Within r2SCAN+rVV10, rhombohedral tetraaluminium tricarbide is found to have a conduction-band effective mass of 0.38 mₑ.

In experiments on GaSe (phase not stated), the electron mass is 0.17 m_e (in the basal plane, direct-gap conduction band minimum). Within r2SCAN+D4, GaSe in P-6m2 is found to have a conduction-band effective mass of 0.22 mₑ.

CsHgCl3 in P4/mbm was studied in r2SCAN+rVV10, where its conduction-band effective mass equals 0.61 mₑ.

LiSbS2 in R-3m was studied in PBE, where its conduction-band effective mass equals 0.30 mₑ.

Zr2CoIrBi2 in P-4m2 was studied in r2SCAN+rVV10, where its conduction-band effective mass equals 1.38 mₑ.

Within r2SCAN, indium selenide iodide in P3m1 is found to have a conduction-band effective mass of 0.19 mₑ.

Cd4AlPS4 in I-4 was studied in r2SCAN, where its conduction-band effective mass equals 0.18 mₑ.

MnMoN2 in R3m was studied in r2SCAN, where its conduction-band effective mass equals 1.33 mₑ.

GaTeI in P-3m1 was studied in r2SCAN+D4, where its conduction-band effective mass equals 0.29 mₑ.

Tl2BaS2 in R-3m was studied in r2SCAN+rVV10, where its conduction-band effective mass equals 0.54 mₑ.

Within r2SCAN, Cu2SiSe3 in Cc is found to have a conduction-band effective mass of 0.15 mₑ.

Within r2SCAN, Li2PbO3 in C2/c is found to have a conduction-band effective mass of 0.38 mₑ.

AcMgSnH in P3m1 was studied in r2SCAN+rVV10, where its conduction-band effective mass equals 0.24 mₑ.

Hf2Se3S3 in Pm was studied in r2SCAN+D4, where its conduction-band effective mass equals 0.29 mₑ.

Within r2SCAN, orthorhombic stannous selenide in Pnma is found to have a conduction-band effective mass of 0.19 mₑ.

MgGa2SiN4 in I-42m was studied in r2SCAN, where its conduction-band effective mass equals 0.29 mₑ.

SrLaCuS3 in Pnma was studied in r2SCAN, where its conduction-band effective mass equals 0.99 mₑ.

KNbS2 in P6_3/mmc was studied in r2SCAN, where its conduction-band effective mass equals 0.90 mₑ.

Within r2SCAN+rVV10, RhTeI in C2/m is found to have a conduction-band effective mass of 0.39 mₑ.

Within r2SCAN+rVV10, SrLaCrS4 in I4mm is found to have a conduction-band effective mass of 0.48 mₑ.

Co2Ge3Te3 in R-3 was studied in r2SCAN+rVV10, where its conduction-band effective mass equals 0.76 mₑ.

Within r2SCAN, Sr3PbS4 in Pm-3m is found to have a conduction-band effective mass of 0.24 mₑ.

Within r2SCAN, SrCdGe2O6 in R3 is found to have a conduction-band effective mass of 0.29 mₑ.

Within r2SCAN, Lu2CuAuSe4 in P3m1 is found to have a conduction-band effective mass of 0.21 mₑ.